Calculated properties

a free-standing (101) film of 6 cation layers cut from tetragonal (P42/nmc) ZrO2, indexed on a 3.6 × 3.6 × 5.2 Å cell, bare, doped with 1 Ce for Zr per 45 Å² cell, dopants in the outermost cation layer
functional: one-shot HSE06 on r2SCAN+rVV10 orbitals and geometries
remark: the same calculation in r2SCAN+rVV10 missed its lab check
segregation energy from the film's middle (negative if favorable): -0.930 eV per Ce